{"compound": "isolated neutral Ne–Cr atom pair", "system": "lowest electronic state found", "method": "scalar-relativistic r2SCAN", "energy spacing of the two most stable electronic configurations identified at an interatomic distance of 0.6 Å [eV]": 0.15, "energy spacing of the two most stable electronic configurations identified at an interatomic distance of 0.7 Å [eV]": 0.21, "energy spacing of the two most stable electronic configurations identified at an interatomic distance of 0.8 Å [eV]": 0.46, "energy spacing of the two most stable electronic configurations identified at an interatomic distance of 0.9 Å [eV]": 0.51, "energy spacing of the two most stable electronic configurations identified at an interatomic distance of 1 Å [eV]": 0.32, "energy spacing of the two most stable electronic configurations identified at an interatomic distance of 1.4 Å [eV]": 0.67}
{"compound": "isolated neutral Be–Bi atom pair", "system": "lowest electronic state found", "method": "scalar-relativistic r2SCAN", "energy spacing of the two most stable electronic configurations identified at an interatomic distance of 2.2 Å [eV]": 0.11}
{"compound": "isolated neutral Ti–In atom pair", "system": "lowest electronic state found", "method": "scalar-relativistic r2SCAN", "energy spacing of the two most stable electronic configurations identified at an interatomic distance of 0.25 Å [eV]": 0.63, "energy spacing of the two most stable electronic configurations identified at an interatomic distance of 0.4 Å [eV]": 0.83, "energy spacing of the two most stable electronic configurations identified at an interatomic distance of 0.45 Å [eV]": 0.45, "energy spacing of the two most stable electronic configurations identified at an interatomic distance of 0.5 Å [eV]": 0.28, "energy spacing of the two most stable electronic configurations identified at an interatomic distance of 0.6 Å [eV]": 0.08, "energy spacing of the two most stable electronic configurations identified at an interatomic distance of 0.7 Å [eV]": 0.37}
{"compound": "an isolated pair of neutral Sr and Te atoms", "system": "lowest electronic state found", "method": "scalar-relativistic r2SCAN", "energy spacing of the two most stable electronic configurations identified at an interatomic distance of 0.3 Å [eV]": 0.30, "energy spacing of the two most stable electronic configurations identified at an interatomic distance of 0.35 Å [eV]": 0.75, "energy spacing of the two most stable electronic configurations identified at an interatomic distance of 0.4 Å [eV]": 0.47, "energy spacing of the two most stable electronic configurations identified at an interatomic distance of 0.5 Å [eV]": 0.52, "energy spacing of the two most stable electronic configurations identified at an interatomic distance of 0.6 Å [eV]": 0.48, "energy spacing of the two most stable electronic configurations identified at an interatomic distance of 0.7 Å [eV]": 0.82}
{"compound": "an isolated pair of neutral Cu and Os atoms", "system": "lowest electronic state found", "method": "scalar-relativistic r2SCAN", "energy spacing of the two most stable electronic configurations identified at an interatomic distance of 0.6 Å [eV]": 0.46, "energy spacing of the two most stable electronic configurations identified at an interatomic distance of 0.7 Å [eV]": 0.09, "energy spacing of the two most stable electronic configurations identified at an interatomic distance of 0.8 Å [eV]": 0.04, "energy spacing of the two most stable electronic configurations identified at an interatomic distance of 0.9 Å [eV]": 0.14, "energy spacing of the two most stable electronic configurations identified at an interatomic distance of 1 Å [eV]": 0.17, "energy spacing of the two most stable electronic configurations identified at an interatomic distance of 1.1 Å [eV]": 0.10}
{"compound": "isolated neutral H–Mn atom pair", "system": "lowest electronic state found", "method": "scalar-relativistic r2SCAN", "energy spacing of the two most stable electronic configurations identified at an interatomic distance of 1.2 Å [eV]": 0.56, "energy spacing of the two most stable electronic configurations identified at an interatomic distance of 1.3 Å [eV]": 0.30}
{"compound": "isolated neutral Kr–Ir atom pair", "system": "lowest electronic state found", "method": "scalar-relativistic r2SCAN", "energy spacing of the two most stable electronic configurations identified at an interatomic distance of 2 Å [eV]": 0.55, "energy spacing of the two most stable electronic configurations identified at an interatomic distance of 2.2 Å [eV]": 0.32, "energy spacing of the two most stable electronic configurations identified at an interatomic distance of 2.4 Å [eV]": 0.09, "energy spacing of the two most stable electronic configurations identified at an interatomic distance of 2.6 Å [eV]": 0.06, "energy spacing of the two most stable electronic configurations identified at an interatomic distance of 2.8 Å [eV]": 0.05}
{"compound": "isolated neutral Li–Zn atom pair", "system": "lowest electronic state found", "method": "scalar-relativistic r2SCAN", "energy spacing of the two most stable electronic configurations identified at an interatomic distance of 0.15 Å [eV]": 0.92, "energy spacing of the two most stable electronic configurations identified at an interatomic distance of 0.2 Å [eV]": 0.58, "energy spacing of the two most stable electronic configurations identified at an interatomic distance of 0.25 Å [eV]": 0.42, "energy spacing of the two most stable electronic configurations identified at an interatomic distance of 0.3 Å [eV]": 0.38, "energy spacing of the two most stable electronic configurations identified at an interatomic distance of 0.35 Å [eV]": 0.38, "energy spacing of the two most stable electronic configurations identified at an interatomic distance of 0.4 Å [eV]": 0.37}
{"compound": "free pair of neutral strontium atoms", "system": "lowest electronic state found", "method": "scalar-relativistic r2SCAN", "energy spacing of the two most stable electronic configurations identified at an interatomic distance of 0.5 Å [eV]": 0.14, "energy spacing of the two most stable electronic configurations identified at an interatomic distance of 0.6 Å [eV]": 0.08, "energy spacing of the two most stable electronic configurations identified at an interatomic distance of 0.7 Å [eV]": 0.27, "energy spacing of the two most stable electronic configurations identified at an interatomic distance of 0.8 Å [eV]": 0.04, "energy spacing of the two most stable electronic configurations identified at an interatomic distance of 0.9 Å [eV]": 0.12, "energy spacing of the two most stable electronic configurations identified at an interatomic distance of 1 Å [eV]": 0.16}
{"compound": "isolated neutral Cl–Ru atom pair", "system": "lowest electronic state found", "method": "scalar-relativistic r2SCAN", "energy spacing of the two most stable electronic configurations identified at an interatomic distance of 1.8 Å [eV]": 0.41, "energy spacing of the two most stable electronic configurations identified at an interatomic distance of 2 Å [eV]": 0.15}
{"compound": "isolated neutral S–Pb atom pair", "system": "lowest electronic state found", "method": "scalar-relativistic r2SCAN", "energy spacing of the two most stable electronic configurations identified at an interatomic distance of 0.3 Å [eV]": 0.22, "energy spacing of the two most stable electronic configurations identified at an interatomic distance of 0.35 Å [eV]": 0.28, "energy spacing of the two most stable electronic configurations identified at an interatomic distance of 0.4 Å [eV]": 0.19, "energy spacing of the two most stable electronic configurations identified at an interatomic distance of 0.45 Å [eV]": 0.01, "energy spacing of the two most stable electronic configurations identified at an interatomic distance of 0.5 Å [eV]": 0.04, "energy spacing of the two most stable electronic configurations identified at an interatomic distance of 0.6 Å [eV]": 0.41}
{"compound": "isolated neutral Be–Nb atom pair", "system": "lowest electronic state found", "method": "scalar-relativistic r2SCAN", "energy spacing of the two most stable electronic configurations identified at an interatomic distance of 2 Å [eV]": 0.27, "energy spacing of the two most stable electronic configurations identified at an interatomic distance of 2.2 Å [eV]": 0.03}
{"compound": "isolated neutral Ga–Ag atom pair", "system": "lowest electronic state found", "method": "scalar-relativistic r2SCAN", "energy spacing of the two most stable electronic configurations identified at an interatomic distance of 1.3 Å [eV]": 0.26, "energy spacing of the two most stable electronic configurations identified at an interatomic distance of 1.4 Å [eV]": 0.02, "energy spacing of the two most stable electronic configurations identified at an interatomic distance of 1.5 Å [eV]": 0.25, "energy spacing of the two most stable electronic configurations identified at an interatomic distance of 1.6 Å [eV]": 0.44, "energy spacing of the two most stable electronic configurations identified at an interatomic distance of 1.8 Å [eV]": 0.73, "energy spacing of the two most stable electronic configurations identified at an interatomic distance of 2 Å [eV]": 0.93}
{"compound": "an isolated pair of neutral Ga and Os atoms", "system": "lowest electronic state found", "method": "scalar-relativistic r2SCAN", "energy spacing of the two most stable electronic configurations identified at an interatomic distance of 0.35 Å [eV]": 0.14, "energy spacing of the two most stable electronic configurations identified at an interatomic distance of 0.4 Å [eV]": 0.24, "energy spacing of the two most stable electronic configurations identified at an interatomic distance of 0.45 Å [eV]": 0.09, "energy spacing of the two most stable electronic configurations identified at an interatomic distance of 1.3 Å [eV]": 0.53, "energy spacing of the two most stable electronic configurations identified at an interatomic distance of 1.4 Å [eV]": 0.05, "energy spacing of the two most stable electronic configurations identified at an interatomic distance of 1.5 Å [eV]": 0.35}
{"compound": "an isolated pair of neutral Ni and Hg atoms", "system": "lowest electronic state found", "method": "scalar-relativistic r2SCAN", "energy spacing of the two most stable electronic configurations identified at an interatomic distance of 1.1 Å [eV]": 0.36, "energy spacing of the two most stable electronic configurations identified at an interatomic distance of 1.2 Å [eV]": 0.31, "energy spacing of the two most stable electronic configurations identified at an interatomic distance of 1.3 Å [eV]": 0.90, "energy spacing of the two most stable electronic configurations identified at an interatomic distance of 1.5 Å [eV]": 0.76, "energy spacing of the two most stable electronic configurations identified at an interatomic distance of 1.6 Å [eV]": 0.53, "energy spacing of the two most stable electronic configurations identified at an interatomic distance of 1.8 Å [eV]": 0.14}
{"compound": "isolated neutral Be–Y atom pair", "system": "lowest electronic state found", "method": "scalar-relativistic r2SCAN", "energy spacing of the two most stable electronic configurations identified at an interatomic distance of 0.35 Å [eV]": 0.77, "energy spacing of the two most stable electronic configurations identified at an interatomic distance of 0.6 Å [eV]": 0.73, "energy spacing of the two most stable electronic configurations identified at an interatomic distance of 0.7 Å [eV]": 0.02, "energy spacing of the two most stable electronic configurations identified at an interatomic distance of 0.8 Å [eV]": 0.37, "energy spacing of the two most stable electronic configurations identified at an interatomic distance of 0.9 Å [eV]": 0.46, "energy spacing of the two most stable electronic configurations identified at an interatomic distance of 1 Å [eV]": 0.42}
{"compound": "isolated neutral Al–Si atom pair", "system": "lowest electronic state found", "method": "scalar-relativistic r2SCAN", "energy spacing of the two most stable electronic configurations identified at an interatomic distance of 0.45 Å [eV]": 0.23, "energy spacing of the two most stable electronic configurations identified at an interatomic distance of 0.9 Å [eV]": 0.97, "energy spacing of the two most stable electronic configurations identified at an interatomic distance of 1 Å [eV]": 0.82, "energy spacing of the two most stable electronic configurations identified at an interatomic distance of 1.1 Å [eV]": 0.60, "energy spacing of the two most stable electronic configurations identified at an interatomic distance of 1.2 Å [eV]": 0.30, "energy spacing of the two most stable electronic configurations identified at an interatomic distance of 1.3 Å [eV]": 0.08}
{"compound": "an isolated pair of neutral S and Tc atoms", "system": "lowest electronic state found", "method": "scalar-relativistic r2SCAN", "energy spacing of the two most stable electronic configurations identified at an interatomic distance of 1.3 Å [eV]": 0.05, "energy spacing of the two most stable electronic configurations identified at an interatomic distance of 1.4 Å [eV]": 0.30, "energy spacing of the two most stable electronic configurations identified at an interatomic distance of 1.5 Å [eV]": 0.21, "energy spacing of the two most stable electronic configurations identified at an interatomic distance of 1.6 Å [eV]": 0.01, "energy spacing of the two most stable electronic configurations identified at an interatomic distance of 1.8 Å [eV]": 0.49, "energy spacing of the two most stable electronic configurations identified at an interatomic distance of 2 Å [eV]": 0.86}
{"compound": "isolated neutral Sc–Xe atom pair", "system": "lowest electronic state found", "method": "scalar-relativistic r2SCAN", "energy spacing of the two most stable electronic configurations identified at an interatomic distance of 0.35 Å [eV]": 0.29, "energy spacing of the two most stable electronic configurations identified at an interatomic distance of 0.6 Å [eV]": 0.27, "energy spacing of the two most stable electronic configurations identified at an interatomic distance of 0.9 Å [eV]": 0.88, "energy spacing of the two most stable electronic configurations identified at an interatomic distance of 1 Å [eV]": 0.27, "energy spacing of the two most stable electronic configurations identified at an interatomic distance of 1.1 Å [eV]": 0.90, "energy spacing of the two most stable electronic configurations identified at an interatomic distance of 1.2 Å [eV]": 0.27}
{"compound": "isolated neutral N–Na atom pair", "system": "lowest electronic state found", "method": "scalar-relativistic r2SCAN", "energy spacing of the two most stable electronic configurations identified at an interatomic distance of 2 Å [eV]": 0.23}
{"compound": "an isolated pair of neutral C and Nb atoms", "system": "lowest electronic state found", "method": "scalar-relativistic r2SCAN", "energy spacing of the two most stable electronic configurations identified at an interatomic distance of 0.6 Å [eV]": 0.38, "energy spacing of the two most stable electronic configurations identified at an interatomic distance of 0.7 Å [eV]": 0.66, "energy spacing of the two most stable electronic configurations identified at an interatomic distance of 0.9 Å [eV]": 0.82, "energy spacing of the two most stable electronic configurations identified at an interatomic distance of 1 Å [eV]": 0.21, "energy spacing of the two most stable electronic configurations identified at an interatomic distance of 1.1 Å [eV]": 0.96, "energy spacing of the two most stable electronic configurations identified at an interatomic distance of 1.3 Å [eV]": 0.57}
{"compound": "isolated neutral Na–Te atom pair", "system": "lowest electronic state found", "method": "scalar-relativistic r2SCAN", "remark": "the basis may hold a barely bound electron too tightly", "energy spacing of the two most stable electronic configurations identified at an interatomic distance of 0.2 Å [eV]": 0.75, "energy spacing of the two most stable electronic configurations identified at an interatomic distance of 0.4 Å [eV]": 0.22}
{"compound": "isolated neutral Kr–Ru atom pair", "system": "lowest electronic state found", "method": "scalar-relativistic r2SCAN", "energy spacing of the two most stable electronic configurations identified at an interatomic distance of 0.3 Å [eV]": 0.88, "energy spacing of the two most stable electronic configurations identified at an interatomic distance of 0.4 Å [eV]": 0.40, "energy spacing of the two most stable electronic configurations identified at an interatomic distance of 1 Å [eV]": 0.21, "energy spacing of the two most stable electronic configurations identified at an interatomic distance of 1.1 Å [eV]": 0.19, "energy spacing of the two most stable electronic configurations identified at an interatomic distance of 1.2 Å [eV]": 0.95, "energy spacing of the two most stable electronic configurations identified at an interatomic distance of 1.4 Å [eV]": 0.77}
{"compound": "an isolated pair of neutral B and Hg atoms", "system": "lowest electronic state found", "method": "scalar-relativistic r2SCAN", "energy spacing of the two most stable electronic configurations identified at an interatomic distance of 0.9 Å [eV]": 0.93, "energy spacing of the two most stable electronic configurations identified at an interatomic distance of 1 Å [eV]": 0.82, "energy spacing of the two most stable electronic configurations identified at an interatomic distance of 1.1 Å [eV]": 0.70, "energy spacing of the two most stable electronic configurations identified at an interatomic distance of 1.2 Å [eV]": 0.59, "energy spacing of the two most stable electronic configurations identified at an interatomic distance of 1.3 Å [eV]": 0.52, "energy spacing of the two most stable electronic configurations identified at an interatomic distance of 1.4 Å [eV]": 0.49}